| compound | case | method | remark | log10 of the uptake rate on W(110) over that on SiO2 (150 °C) | log10 of the uptake rate on W(110) over that on SiO2 (250 °C) | log10 of the uptake rate on W(110) over that on SiO2 (350 °C) |
|---|---|---|---|---|---|---|
| bare W(110) vs. a-SiO2 (4.1 OH/nm²) | initial uptake of dimethylbis(methylcyclopentadienyl)hafnium with no inhibitor, precursor pressure at the surface 10 Pa | transition-state theory on rev-vdW-DF2//r2SCAN+rVV10 (no better than guessing on published processes) | this method missed its lab check on sticking probabilities; first steps on ideal surfaces, not a film's selectivity; one patch of a glass that a learned potential made; the slab has a lower form; this approach missed its lab check on selectivity; uptake on W(110) may be too high | 1.4 | 2.3 | 2.9 |